| compound | symmetry | method | remark | energy of formation [eV/atom] |
|---|---|---|---|---|
| rubidium sodium bismuth arsenide (Rb₄Na₂BiAs) | C2/m, no. 12 | DFT (r2SCAN) | - | -0.5 |
| Zr3Te | P4/mmm | DFT (r2SCAN) | - | -0.5 |
| Cd₂Mg₂Cs₄Sb₃As | Fmm2, no. 42 | PET-OMat-S (machine-learned potential) | - | -0.5 |
| CsRbTlSb | Imm2 | PET-OMat-S+D3(BJ) (machine-learned potential) | doubtful: it relaxed to a cell whose proportions differ from the given one's by over 8% | -0.3 |
| C15 Pt₂Eu | - | mBEEF | doubtful: it includes the strain energy of another functional's geometry | -1.1 |
| intermetallic Ta₃Mo₅ | I4/mmm, no. 139 | vdW-DF2 | doubtful: it includes the strain energy of another functional's geometry | -0.1 |
| intermetallic PdCu₃ | P6₃/mmc, no. 194 | DFT (r2SCAN) | - | -0.1 |
| scandium platinum germanide (Sc₂Pt₅Ge) | Pbam, no. 55 | hybrid DFT (HSE06) | - | -1.1 |
| molybdenum vanadium sulfide (MoVS₄) | Cm, no. 8 | DFT (r2SCAN) | doubtful: it includes the strain energy of another functional's geometry | -1.0 |
| In4GaAs3Sb2 | Cm | r²SCAN+SOC | doubtful: it includes the strain energy of another functional's geometry | -0.3 |
| AlGa3NPAs2 | Cm | hybrid DFT (HSE06) | - | -0.4 |
| Zn₃CdS₂Se₂ | Cm, no. 8 | PET-OMat-S (machine-learned potential) | - | -0.7 |
| tantalum niobium nickel silicide (Ta₃NbNi₂Si₄) | Cm, no. 8 | BLYP | doubtful: it includes the strain energy of another functional's geometry | -0.4 |
| lithium yttrium lutetium fluoride (Li₂YLuF₈) | I4̄, no. 82 | DFT (r2SCAN) | doubtful: it includes the strain energy of another functional's geometry | -4.0 |
| LaNi2Pt2Ga6 | Amm2 | OFR2 | - | -0.7 |
| K₄RbCsO₂Cl₂ | P4/m, no. 83 | DFT-PBEsol | - | -1.4 |
| niobium palladium silicide (NbPdSi) | P6̄2m, no. 189 | r²SCAN+rVV10 | - | -0.7 |
| niobium vanadium sulfide (Nb₃VS₁₂) | P1, no. 1 | rev-vdW-DF2 | - | -0.9 |
| Co₂SrPAs | I4mm, no. 107 | hybrid DFT (HSE06) | doubtful: it includes the strain energy of another functional's geometry | -0.6 |
| Cd2Zn3STe4 | R3m | DFT-PBEsol | - | -0.4 |
| intermetallic V₂MnCo₉ | P4/mmm, no. 123 | DFT-PBEsol | - | -0.1 |
| CuCd2GaS4 | I-42m | DFT-PBEsol | - | -0.6 |
| Rb2InBr5 | P4/mmm | hybrid DFT (HSE06) | - | -1.5 |
| intermetallic CrNi₄ | I4/m, no. 87 | optB88-vdW | doubtful: it includes the strain energy of another functional's geometry | 0.0 |